Computed values

Crystal  Symmetry  Case  Theory  Remark  Result  experiment
scheelite-type calcium molybdate  I4₁/a, tetragonal  +1% biaxial strain in the (110) plane  DFT-PBEsol  -  lowest zone-center optical phonon frequency (negative if imaginary) 102.8 cm-1; direction-averaged optical dielectric constant 4.039; long-wavelength refractive index n_∞ averaged over polarisation directions 2.010  unstrained CaMoO4 (powellite, tetragonal, I41/a): refractive index 1.974 (at 589 nm)
vanadium gold tin carbide V₄AuSnC₂  P6̄m2, hexagonal  -  DFT-PBEsol  -  lowest zone-center optical phonon frequency (negative if imaginary) 68.95 cm-1; e-ph resistivity at room temperature (I ∥ ab) 30.58 μΩ cm; c-axis electron-phonon resistivity at room temperature 126.2 μΩ cm; electron-phonon interaction constant lambda 0.523; electronic mean free path ℓ at room temperature 3.780 nm  -
intermetallic CaLiBi  I4/mmm, tetragonal  on the lattice of CaMgBi  DFT (r2SCAN)  -  lowest zone-center optical phonon frequency (negative if imaginary) 48.55 cm-1  -
intermetallic Zr₂CrMn₂Fe  C2/m, monoclinic  -  DFT (r2SCAN)  doubtful  lowest zone-center optical phonon frequency (negative if imaginary) 148.4 cm-1  -
NaInAs₂O₇  C2, monoclinic  -  DFT (r2SCAN)  -  lowest zone-center optical phonon frequency (negative if imaginary) 54.85 cm-1; direction-averaged optical dielectric constant 3.096; long-wavelength refractive index n_∞ averaged over polarisation directions 1.760  -
aluminum platinum phosphide AlPt₅P  P4/mmm, tetragonal  -  PET-OMat-S (machine-learned potential)  -  lowest zone-center optical phonon frequency (negative if imaginary) 61.71 cm-1  -
intermetallic Cu₃Au₂Sn  C2/m, monoclinic  -1% biaxial strain in the (010) plane  DFT (r2SCAN)  -  lowest zone-center optical phonon frequency (negative if imaginary) 68.02 cm-1  -
B19 VPt  -  -1.6% uniaxial strain along [010]  MACE-MPA-0 (machine-learned potential)  -  lowest zone-center optical phonon frequency (negative if imaginary) 76.40 cm-1  -
calcium magnesium oxide Ca₃MgO₄  Cmmm, orthorhombic  +1.6% uniaxial strain along [001]  DFT (r2SCAN)  -  lowest zone-center optical phonon frequency (negative if imaginary) 107.0 cm-1; direction-averaged optical dielectric constant 3.477; long-wavelength refractive index n_∞ averaged over polarisation directions 1.865  -
BiTeS  C2/m, monoclinic  -  DFT-PBEsol  -  lowest zone-center optical phonon frequency (negative if imaginary) 27.69 cm-1  -
VRhZn  P4/nmm  -  DFT-PBEsol  -  lowest zone-center optical phonon frequency (negative if imaginary) 102.1 cm-1  -
La3SbBiAs  C2/c  at 1.5 GPa  DFT (r2SCAN)  -  lowest zone-center optical phonon frequency (negative if imaginary) 66.10 cm-1  -
CaCuGeSi₂  I4mm, tetragonal  -  PET-OMat-S (machine-learned potential)  -  lowest zone-center optical phonon frequency (negative if imaginary) 95.40 cm-1  -
intermetallic ScZrW₄  F4̄3m, cubic  -  PET-OMAD-S (machine-learned potential)  -  lowest zone-center optical phonon frequency (negative if imaginary) 140.2 cm-1  -
K₂Sn₂Se₅O  P1, triclinic  -  DFT (r2SCAN)  -  lowest zone-center optical phonon frequency (negative if imaginary) 42.58 cm-1; direction-averaged optical dielectric constant 5.184; long-wavelength refractive index n_∞ averaged over polarisation directions 2.277  -
Mg2STe  Pmn21  at 1.5 GPa  DFT (r2SCAN)  -  lowest zone-center optical phonon frequency (negative if imaginary) 49.35 cm-1  -
zirconium palladium germanide Zr₂PdGe  P4/mmm, tetragonal  -  DFT-PBEsol  -  lowest zone-center optical phonon frequency (negative if imaginary) 96.25 cm-1  -
Li2PdH4  I4/mmm  -  DFT-PBEsol  -  lowest zone-center optical phonon frequency (negative if imaginary) 227.2 cm-1; direction-averaged optical dielectric constant 5.153; long-wavelength refractive index n_∞ averaged over polarisation directions 2.270  -
titanium tungsten molybdenum silicide TiWMoSi₆  Fmm2, orthorhombic  -  DFT-PBEsol  -  lowest zone-center optical phonon frequency (negative if imaginary) 136.6 cm-1; electron-phonon interaction constant lambda 0.255; electronic mean free path ℓ at room temperature 9.852 nm  -
B₃N₂P  I4̄m2, tetragonal  at 10 GPa  DFT (r2SCAN)  -  lowest zone-center optical phonon frequency (negative if imaginary) 370.0 cm-1; orientation-averaged phonon thermal conductivity at room temperature 240.9 W/m·K; κ_L perpendicular to c at room temperature 268.5 W/m·K; average lattice thermal conductivity of the isotopically pure crystal at room temperature 268.4 W/m·K  -
2H-tungsten disulfide  P6₃/mmc, hexagonal  +2.25% shear strain between [0001] and [1-100]  rVV10  -  lowest zone-center optical phonon frequency (negative if imaginary) 22.79 cm-1  -
2Ha-tantalum diselenide  -  +1.6% uniaxial strain along [1-100], other dimensions held  HSE06+D3(BJ)  -  lowest zone-center optical phonon frequency (negative if imaginary) 20.96 cm-1  -
InAl4P4Sb  R3m  -1.5% uniaxial strain along [11-20]  PET-OMat-S (machine-learned potential)  -  lowest zone-center optical phonon frequency (negative if imaginary) 38.57 cm-1  -
intermetallic TaW₃Ru₂  Cmmm, orthorhombic  -  PET-OMat-S (machine-learned potential)  -  lowest zone-center optical phonon frequency (negative if imaginary) -31.37 cm-1  -